Calculated properties

With AFQMC on cohesion (with the RPA's size correction), we obtain for Na₃MoN₃ in #36 an AFQMC atomization energy per atom of 3.95 eV atom⁻¹ and a ratio of the correlation contribution to the total cohesive energy of 64 %.
Calculations on PmScSiO₅ in #15 with DFT (r2SCAN) yield a theoretical density of 4.65 g/cm^3 and an energy relative to competing phases of 72 meV per atom.
With DFT (r2SCAN), we obtain for the (100) face of tetragonal tungsten bronze K₂TbNb₅O₁₅ (remark: perhaps lowered by a distortion) a surface formation energy of 0.9 J m-2.
With DFT (r2SCAN), we obtain for CaZn₂CoTe₄ in #156 (remark: the magnetic order is undecided) a max. atomic moment of 2.19 μ_B, a saturation magnetization of 0.09 T, a magnitude of the spin polarisation P at the Fermi energy of 14 % and an energy of the lowest non-ferromagnetic order relative to the ferromagnetic state of 0.0 meV per magnetic atom.
With r2SCAN+U, we obtain for Cu₂ZnO₄ in #227 an E(trial's own order) − E(lowest order found, collinear or not) of 0.9 meV per magnetic atom, a noncollinear stabilization energy with the crystal structure held fixed of 0.9 meV per magnetic atom, an E(lowest collinear) − E(noncollinear) of 0.9 meV per magnetic atom and an energy gain of the most stable spin configuration, collinear or otherwise, over ferromagnetic alignment of 1 meV per magnetic atom.
With DFT (r2SCAN), we obtain for Hf₃Ti₂Co₂Pd₁₃ in #12 a V/N of 15 Å^3/atom.
Calculations on CdF₂ (cadmium(II) fluoride) in #136 with DFT (r2SCAN) yield a B0 of 68 GPa. In the lab, CdF2 (fluorite, Fm-3m) shows a bulk modulus of 100.56 GPa (295 K, isothermal, ultrasonic pulse).
Calculations on CaMnIrO6 in P-31c with DFT (r2SCAN) yield an E(trial's own order) − E(lowest order found, collinear or not) of 0.0 meV per magnetic atom, a noncollinear stabilization energy with the crystal structure held fixed of 0.0 meV per magnetic atom, an E(lowest collinear) − E(noncollinear) of 0.0 meV per magnetic atom, an energy lowering from the most stable planar or collinear to a non-coplanar spin structure of 0.0 meV per magnetic atom, an energy gain of the most stable spin configuration, collinear or otherwise, over ferromagnetic alignment of 116 meV per magnetic atom and a net magnetization μ₀M with unconstrained spin directions of 0.00 T.
With r2SCAN+rVV10, we obtain for NbCo₂ in #123 a computed electronic band gap of 0.0 eV. When NbCo2 (MgCu2 type, Fd-3m) is measured, the band gap is 0 eV (a metal, no gap).
With DFT (r2SCAN), we obtain for YPt₆In₂ in #160 a B0 of 145 GPa.
Calculations on Nb₂VO₅ in #12 with r2SCAN+U yield a formation energy from the elements of -2.6 eV atom⁻¹.
Calculations on CuNb2F12 in P-1 with r2SCAN+U yield a theoretical density of 3.80 g/cm^3.
Calculations on W₄Fe₂Ge in #139 with DFT (r2SCAN) (remark: the magnetic order is undecided) yield a net spin moment of 0.8 μB/atom.
Calculations on Mg₂AlNbO₆ in #146 with G0W0 from r2SCAN, before the exciton yield a computed G₀W₀ quasiparticle gap (excitonic effects neglected) of 6.36 eV.
With r2SCAN+rVV10, we obtain for 2H-MoS2 in P63/mmc a net spin moment of 0.0 μB/atom.
Calculations on TiCu₂Au in #59 with DFT (r2SCAN) yield a shear elastic modulus of 57 GPa and a Young's modulus (Y) of 154 GPa.
With hybrid DFT (HSE06), we obtain for YSnON in R3m a computed electronic band gap of 2.3 eV.
With DFT (r2SCAN), we obtain for Ir₂OsO₆ in #60 a shear strain at peak stress of 22 % and an ideal strength τ_max for (001)[100] shear of 26.9 GPa.
With DFT (r2SCAN), we obtain for Cu₃MoO₆ in #2 a V/N of 11 Å^3/atom.
With DFT (r2SCAN), we obtain for W3Sn2 in P21/m a V/N of 21 Å^3/atom.
With DFT (r2SCAN), we obtain for Y4O5 in C2/m a theoretical density of 5.24 g/cm^3, an energy relative to competing phases of 53 meV per atom, a cohesive energy (E_coh) of 6.94 eV atom⁻¹ and an electronic DOS g(EF) of 0.05 per eV per atom.
With hybrid DFT (HSE06), we obtain for cubic aluminium nitride in #216 a computed electronic band gap of 4.6 eV. Experimentally, AlN (F-43m) has a band gap of 5.34 eV (zinc blende, indirect).
Calculations on MoRe₇Fe₄ in #160 with DFT (r2SCAN) yield a max. atomic moment of 2.69 μ_B, a saturation magnetization of 0.00 T, a magnitude of the spin polarisation P at the Fermi energy of 0.00 % and an energy of the lowest non-ferromagnetic order relative to the ferromagnetic state of -68 meV per magnetic atom.
Calculations on BiCu₄O₄ in #12 with r2SCAN+rVV10 yield a formation energy from the elements of -0.7 eV atom⁻¹.
Calculations on CoGa₂ in #123 with DFT (r2SCAN) yield a shear elastic modulus of 72 GPa and a Young's modulus (Y) of 182 GPa.
Calculations on the (100) surface of LiInAlSi2N5 in P21 with DFT (r2SCAN) yield a surface formation energy of 1.9 J m-2.
Calculations on Sc₃AlCrN₅ in #160 with DFT (r2SCAN) yield a computed smallest direct band-gap energy Eg,dir of 1.27 eV.
Calculations on Na2SnOsO6 in P-1 with the RPA on the volume (on r2SCAN's orbitals) yield a V_RPA of 12.72 Å^3/atom.
Calculations on Cu₃VS₃ in #1 with r2SCAN+rVV10 yield a theoretical density of 4.93 g/cm^3, an energy relative to competing phases of 132 meV per atom, a cohesive energy (E_coh) of 4.33 eV atom⁻¹ and an electronic DOS g(EF) of 0.18 per eV per atom.
Calculations on Ba₂SrFeN₃ in #148 with DFT (r2SCAN) yield an energy relative to competing phases of 14 meV per atom.
With DFT (r2SCAN), we obtain for Mn₂Al₃Si₂ in #139 a net spin moment of 0.0 μB/atom.
Calculations on NiCO3·5H2O in P-1 with r2SCAN+rVV10 yield a theoretical density of 2.30 g/cm^3, an energy relative to competing phases of 27 meV per atom and a cohesive energy (E_coh) of 4.08 eV atom⁻¹.